Simulation summary

clean 2×1-reconstructed Si(001) surface, gain peak (mostly the antisymmetric C-H stretch of CH3 bonded to Si) in the infrared difference spectrum (after less before, reacting groups only, field normal to the surface, 20 cm-1 line width) of the step SiH3CH3(g) → SiH2CH3* + H* (at the two atoms of one dimer (bare Si and bare Ge)), A_cell = 2.4 nm² by r2SCAN+rVV10 (remark: not checked against measurements; this method's intensities are noisy on Si and Ge, and weak ones by twofold or more; the product may have lower forms) -> gain in integrated IR intensity per cell, taken as that of one line of matching height 1.5 km/mol
(101) surface of α-cristobalite SiO₂ with 4.9 Q³ silanols/nm², gain peak (mostly the O-H stretch of weakly hydrogen-bonded OH bonded to Si; the lower in wavenumber of 2 such) in the infrared difference spectrum (after less before, reacting groups only, field normal to the surface, 20 cm-1 line width) of the step Hf-O-H* + HfCl4 → Hf-O-HfCl3* + HCl (earlier: HfCl4 binds at O-H and loses Cl as HCl, then H2O replaces the grafted group's Cl with OH, releasing HCl (three times)), A_cell = 1.6 nm² by r2SCAN+rVV10 (remark: not checked against measurements; the product may have lower forms) -> gain in integrated IR intensity per cell, taken as that of one line of matching height 160 km/mol